Computed values

ordered Ga<sub>0.5</sub>Al<sub>0.5</sub>Sb (P-4m2), carbon-for-gallium substitution, ordered alloy
functional: r2SCAN+rVV10
r<sub>min</sub>(C–Sb), charge state q = -1: 2.34 angstrom
displacement of C from the lattice site in charge state -1: 0.03 angstrom